DFT results

* MgCd$_{3}$ZnTe$_{5}$ (space group R3m, no. 160): SevenNet-0 (machine-learned potential) lowest Γ-point phonon frequency excluding acoustic modes (imaginary reported as negative) 21.36 cm^-1
* In$_{2}$PSb (space group P3m1, no. 156): PET-OMAD-S (machine-learned potential) bulk elastic modulus 50 GPa